Simulation summary

We ran PET-OMat-S (machine-learned potential) on a neutral Cr vacancy (V(Cr)) in MoCrAl (I4mm) (27-atom supercell, elemental reference states) and found that its E_f is 1.8 eV.

When a neutral F vacancy (V(F)) (site 3 of 4) in LuSc2F9 (Cmmm) (24-atom supercell, elemental reference states) is calculated with r2SCAN meta-GGA, the E_f is 6.8 eV.

When a neutral Si vacancy (V(Si)) in LiRh2Si2 (P4/mbm) (30-atom supercell, elemental reference states) is calculated with DFT-LDA (remark: doubtful: it includes the strain energy of another functional's geometry), the E_f is 1.7 eV.

We ran GGA-PBEsol on a neutral N vacancy (V(N)) in willemite-II trisilicon tetranitride (I-43d) (28-atom cell, Si-rich growth conditions) and found that its E_f is 3.4 eV.

When a neutral Sc vacancy in a sheet of ScGaS3 (35-atom cell, from the pure elements) is calculated with GGA-PBE, the E_f is 8.6 eV.